First-principles data

At the WC level, K2Ca2BiAs [No. 99] (remark: doubtful: it includes the strain energy of another functional's geometry) shows a formation energy referenced to the P4/nmm phases of KCaAs and KCaBi of 12.48 meV per atom.